Computed values

DFT-r2SCAN predicts that interstitial F at the (112)[1-10] symmetric tilt grain boundary in θ-CuAl2 (1.21 solute atoms per nm²) (remark: may include another fault beside the boundary; a lower structure may exist) has a nearest-neighbor F-Al distance (shortest) of 1.78 angstrom and a normal expansion relative to the clean grain boundary of 0.10 angstrom.